[PBEsol+SOC] DyNi2O6 (P-31m): highest spin magnetic moment among all atomic sites = 4.915 Bohr magnetons, maximum on-site orbital magnetic moment (absolute value) = 2.161 Bohr magnetons
[DFT-LDA] NaMoTl2F6 (Fm-3m, #225): highest spin magnetic moment among all atomic sites = 2.876 Bohr magnetons
[HSE06 hybrid DFT] NiC2N2SeS (Cm, #8), +3% strain along [010], no Poisson relaxation: highest spin magnetic moment among all atomic sites = 1.561 Bohr magnetons
[DFT-LDA] CoGe2I6 (C2/m, #12): highest spin magnetic moment among all atomic sites = 2.252 Bohr magnetons